DFT results

With r²SCAN, we obtain for tetragonal LaPd₄P₂ (P4₂/mnm) (remark: metallic, and in good metals electrons carry most of the heat) a bulk modulus divided by modulus of rigidity of 3.88, a longitudinal sound velocity of 4.66 km/s, a sound velocity vT (shear mode) of 2.04 km/s, a mean sound speed of 2.30 km/s, a Debye characteristic temperature of 268 K and a minimal lattice thermal conductivity (k_min) of 0.74 W m-1 K-1.
Calculations on BaTeO4 (P21/c) with r²SCAN yield a bulk modulus divided by modulus of rigidity of 1.97, a longitudinal sound velocity of 4.19 km/s, a sound velocity vT (shear mode) of 2.31 km/s, a mean sound speed of 2.57 km/s, a Debye characteristic temperature of 298 K and a minimal lattice thermal conductivity (k_min) of 0.74 W m-1 K-1.